BaLaAg₂Sb₂ (space group P3̄m1, trigonal) was studied in r²SCAN+rVV10, where its imaginary dielectric function ε2 (interband only) at 0.5 eV equals 5.8, its imaginary dielectric function ε2 (interband only) at 0.75 eV equals 6.8, its imaginary dielectric function ε2 (interband only) at 1 eV equals 1.5, its imaginary dielectric function ε2 (interband only) at 1.25 eV equals 4.4, its imaginary dielectric function ε2 (interband only) at 1.5 eV equals 9.0 and its imaginary dielectric function ε2 (interband only) at 2 eV equals 20. Within r2SCAN meta-GGA, HfZrPd (space group P4/nmm) is found to have a reflectance dip wavelength of 440 nm and a reflectance R(λ_dip) of 54 %.